DFT results

When the Pd6Au5As(123) surface in Immm is calculated with the study of adsorption in BEEF-vdW (on RPBE's structures), the BEEF-vdW ensemble spread of the H* binding energy is 0.10 eV, the BEEF-vdW uncertainty in the adsorption energy of OOH is 0.38 eV and the Bayesian error estimate (BEEF-vdW) for the difference in hydrogen and OOH adsorption energies is 0.35 eV.
When the ZrPd5Si(001) surface in P4/mmm is calculated with the study of adsorption in BEEF-vdW (on RPBE's structures), the BEEF-vdW ensemble spread of the H* binding energy is 0.07 eV, the BEEF-vdW ensemble spread of the O* binding energy is 0.17 eV and the BEEF-vdW ensemble uncertainty in the adsorption energy difference between H and O is 0.14 eV.
We ran the study of adsorption in BEEF-vdW (on RPBE's structures) on the Mo2Ge2C(0001) surface in P6_3/mmc (slab: large) and found that its BEEF-vdW ensemble spread of the H* binding energy is 0.11 eV, its BEEF-vdW ensemble spread of the N* binding energy is 0.32 eV and its BEEF-vdW ensemble uncertainty in the adsorption energy difference between H and N is 0.24 eV.
When a (111)-oriented surface of NiSi2 (nickel disilicide) in Fm-3m is calculated with the study of adsorption in BEEF-vdW (on RPBE's structures), the BEEF-vdW ensemble spread of the H* binding energy is 0.11 eV, the BEEF-vdW ensemble spread of the S* binding energy is 0.12 eV and the BEEF-vdW ensemble uncertainty in the adsorption energy difference between H and S is 0.11 eV.
We ran the study of adsorption in BEEF-vdW (on RPBE's structures) on the (111) surface of FeAlB in Cmcm (slab: large) and found that its BEEF-vdW ensemble spread of the H* binding energy is 0.07 eV, its BEEF-vdW uncertainty in the adsorption energy of CO is 0.12 eV and its Bayesian error estimate (BEEF-vdW) for the difference in hydrogen and CO adsorption energies is 0.09 eV.
When the Sc3ZrO(100) surface in P4/mmm (slab: large) is calculated with the study of adsorption in BEEF-vdW (on RPBE's structures), the BEEF-vdW ensemble spread of the H* binding energy is 0.14 eV.
We ran the study of adsorption in BEEF-vdW (on RPBE's structures) on the (111) surface of FeBeB in Cmcm and found that its BEEF-vdW ensemble spread of the H* binding energy is 0.08 eV, its BEEF-vdW uncertainty in the adsorption energy of CO is 0.15 eV and its Bayesian error estimate (BEEF-vdW) for the difference in hydrogen and CO adsorption energies is 0.12 eV.
We ran the study of adsorption in BEEF-vdW (on RPBE's structures) on the IrPt(0001) surface in R-3m (slab: large) and found that its BEEF-vdW ensemble spread of the H* binding energy is 0.09 eV, its BEEF-vdW ensemble spread of the O* binding energy is 0.18 eV and its BEEF-vdW ensemble uncertainty in the adsorption energy difference between H and O is 0.13 eV.
We ran the study of adsorption in BEEF-vdW (on RPBE's structures) on the Nb2MoB2(201) surface in P4/mbm and found that its BEEF-vdW ensemble spread of the H* binding energy is 0.05 eV, its BEEF-vdW uncertainty in the adsorption energy of CO is 0.12 eV and its Bayesian error estimate (BEEF-vdW) for the difference in hydrogen and CO adsorption energies is 0.09 eV.
We ran the study of adsorption in BEEF-vdW (on RPBE's structures) on the Hf6NiSb2(11-20) surface in P-62m and found that its BEEF-vdW ensemble spread of the H* binding energy is 0.05 eV, its BEEF-vdW ensemble spread of the Cl* binding energy is 0.14 eV and its BEEF-vdW ensemble uncertainty in the adsorption energy difference between H and Cl is 0.10 eV.
When the ZrNbTc(001) surface in I4mm is calculated with the study of adsorption in BEEF-vdW (on RPBE's structures), the BEEF-vdW ensemble spread of the H* binding energy is 0.09 eV.
When the Lu2NiAg(110) surface in Fm-3m (slab: large) is calculated with the study of adsorption in BEEF-vdW (on RPBE's structures), the BEEF-vdW ensemble spread of the H* binding energy is 0.08 eV, the BEEF-vdW ensemble spread of the S* binding energy is 0.14 eV and the BEEF-vdW ensemble uncertainty in the adsorption energy difference between H and S is 0.17 eV.
We ran the study of adsorption in BEEF-vdW (on RPBE's structures) on the Ti4VSi3(001) surface in I4/mcm and found that its BEEF-vdW ensemble spread of the H* binding energy is 0.06 eV, its BEEF-vdW ensemble spread of the S* binding energy is 0.12 eV and its BEEF-vdW ensemble uncertainty in the adsorption energy difference between H and S is 0.11 eV.
When the Zr3IrN(130) surface in Cmcm is calculated with the study of adsorption in BEEF-vdW (on RPBE's structures), the BEEF-vdW ensemble spread of the H* binding energy is 0.08 eV.
When the Ti3ZnO(130) surface in Cmcm is calculated with the study of adsorption in BEEF-vdW (on RPBE's structures), the BEEF-vdW ensemble spread of the H* binding energy is 0.08 eV.
When the (111) surface of fcc Ir in Fm-3m is calculated with the study of adsorption in BEEF-vdW (on RPBE's structures), the BEEF-vdW ensemble spread of the H* binding energy is 0.07 eV, the BEEF-vdW ensemble spread of the O* binding energy is 0.15 eV and the BEEF-vdW ensemble uncertainty in the adsorption energy difference between H and O is 0.12 eV.